compound & space group & case & functional & remark & result \\
\hline
pristine Mo(110) & - & band of the Ga-C stretch of CH3 bonded to Ga (one mode per cell) at the reacting site after the step GaMe3 → GaMe2* + Me*, simulation cell of 1.1 nm² & rev-vdW-DF2 & such values missed their lab check in r2SCAN+rVV10; the product may have lower forms & harmonic vibrational frequency 528 cm-1 \\
monoclinic HfO2 & P21/c & W on Hf's site next to interstitial O, charge -1, spin 1/2, about C1 symmetry, nucleus: O with 1 W at 1.99 Å and 2 Hf at 2.07 to 2.14 Å, 1.99 Å from the atom with the most spin & DD-PBE0 on HSE06 geometries & - & isotropic hyperfine parameter a for ¹⁷O 0.64 MHz; A$_{dip}$(¹⁷O) (A∥ = A$_{iso}$ + 2A_dip) -7.11 MHz; ¹⁷O quadrupole coupling constant -3.40 MHz; Voronoi spin population of the atom 0.048 electrons \\
thermal ALD of CoAl on Al/Co-terminated CoAl(110) from Co(iPr-amd)2, then AlI3, then H2 & - & doses: 10 Pa for 2 s then 100 Pa for 10 s then 100 Pa for 10 s, with 5 s purges, iPr-amd: N,N'-diisopropylacetamidinate & a mean-field microkinetic model on r2SCAN+rVV10//rev-vdW-DF2 (worse than guessing on published processes) & this model missed its lab check; the precursor already loosens a ligand as it lands; the model has no sink for the precursor's carbon, so any that stays limits growth; the precursor may be bound too weakly, as this method favours another spin; the slab's lower magnetic state isn't used; self-limited growth, with solid AlN favoured & net Co deposition per ALD cycle at 400 °C 0.23 atoms/nm² \\
Rh & Fm$\bar{3}$m, no. 225 & cleavage along a (111) plane doped with Cd at Rh sites, 4.0 Cd atoms/nm² (1 per 4 primitive surface cells), charge-neutral supercell, cleaved between atomic layers 2.19 Å apart & r²SCAN & not checked against measurements; r2SCAN probably overstates the clean faces' magnetism & relaxed cleavage energy (sum over both faces) 3.78 J m⁻² \\
gaseous BH3(NHMe2) & - & name: (dimethylamine)trihydridoboron & binary-encounter-Bethe (BEB) theory on G0W0 levels//ωB97X-D3(BJ) & not checked against measurements & total electron ionization cross section at 12 eV 0.405 Å²; total electron ionization cross section at 15 eV 1.56 Å²; total electron ionization cross section at 20 eV 4.23 Å²; total electron ionization cross section at 30 eV 8.19 Å²; total electron ionization cross section at 50 eV 11.3 Å²; total electron ionization cross section at 70 eV 11.9 Å² \\
beta-Ga$_{2}$O$_{3}$ & - & substitutional P impurity at the O site (P$_{O}$), on the O site with 4 Ga neighbours at a mean 2.01 Å, and after taking an electron on the O site with 3 Ga neighbours at a mean 1.87 Å, net spin 0 μB at charge +7 and 1 μB at charge +6 & r2SCAN + one-dimensional multiphonon theory with HSE06 coupling & it has rearranged away from the named sites; the same atoms are lower as another defect; one charge is never the lowest (negative U); an unsure charge correction; one vibration describes it poorly; from an extrapolated curve; near or past the s-wave limit, so it only shows fast capture; such values missed their lab check badly, and real capture can be far faster & σ$_{n}$ (direct multiphonon, 300 K, q = +7) 1.3e-11 cm² \\
low-density amorphous InGaZnO$_{4}$ (5.53 g/cm³) & - & O atom (of a hydroxyl; neighbours In at 2.13 Å (which has 6 O), In at 2.13 Å (5 O); H at 0.972 Å; 0.97 Å from the defect) at interstitial H (charge +1; as a hydroxyl; nearest metals In at 2.6 Å, In at 2.7 Å, Zn at 2.8 Å, Zn at 3.0 Å and In at 3.1 Å), spectral broadening 1 eV, measured ZnO peak used as the energy calibration standard & r2SCAN with a full core hole & not checked against measurements; a learned potential made the glass & O K-edge XAS peak cross-section (1st of 2 peaks) 1.69 Mb; O K-edge XAS intensity at the top of peak 2 of 2 (as a cross section) 0.88 Mb \\
gas-phase dissociative ionization e⁻ + TeH(NEt2) → Te(NEt2) + H⁺ + 2 e⁻ & - & - & PBE0-D3(BJ)//ωB97X-D3(BJ) & not checked against measurements & E$_{th}$ (thermochemical, 0 K) 16.04 eV \\
baddeleyite (ZrO$_{2}$) & - & pair made of a substitutional Y impurity at the Zr site and a substitutional Cl impurity at the O site (Y$_{Zr}$–Cl$_{O}$), charge -1, spin 1/2, on the O site with 3 Zr at a mean 2.09 Å, about C1 symmetry, nucleus: Zr with 7 O at 2.00 to 2.34 Å, 3.29 Å from the atom with the most spin & r2SCAN on HSE06 geometries & not checked against measurements & quadrupolar coupling constant of ⁹¹Zr 24.3 MHz \\
tetragonal BaTiO3 & P4mm & Cd on Ti's site & r²SCAN & the perfect host is probably unstable at 0 K & Bader charge on Cd for defect charge state q = 0 1.32 e; Bader charge on Cd for defect charge state q = -2 1.32 e \\
Zr(NEtMe)4 adsorbed on Si0.5Ge0.5(100), with OH on each dimer's Si and H on its Ge, on alternate sides of the row & - & coverage 0.41 per nm², intact & r2SCAN+rVV10 & not checked against measurements; one random arrangement of the alloy; at best metastable, as a reacted form is lower in r2SCAN+rVV10 & binding energy to the surface (negative if bound) -1.09 eV \\
amorphous In-Ga-O with In:Ga = 2:1 & - & O atom (bonded to 2 In and 1 Ga; 3.53 Å from the defect) at interstitial H (charge -1; as a hydroxyl; nearest metals In at 2.4 Å, Ga at 2.4 Å, In at 2.6 Å, In at 2.6 Å and In at 3.1 Å) & HSE06 on r2SCAN geometries & such values missed their lab check; a learned potential made the glass; metals trap two of the electrons, and in HSE06 such forms are almost never as stable as charge +1; includes a lasting rearrangement of the glass & ¹⁷O quadrupole coupling constant (C_Q) 5.92 MHz \\